First-principles data

Task: estimate the HSE06 result for tetragonal CsRbVF₂Br₄ [I4̄m2].
Answer: net magnetization 0.11 Bohr magnetons per atom

Task: estimate the r2SCAN result for tetragonal Fe₂CoB₂ (iron cobalt boride) [P4/mbm] (remark: doubtful).
Answer: V/N 8.7 Å³ per atom

Q: What does HSE06 give for the (11-20) surface of Mo3MnAl2C2 [P3m1] (7.4 Å film) (remark: doubtful)?
A: The WF is 3.92 eV.

Q: What does HSE06 give for the point defect Te_S in tetragonal FrNa₂AsS₄ [I4̄2m] (1 in 16)?
A: The calculated largest eigenvalue gap in the neighborhood of the Fermi level is 2.784 eV and the calculated energy gap between occupied and unoccupied states is 2.784 eV.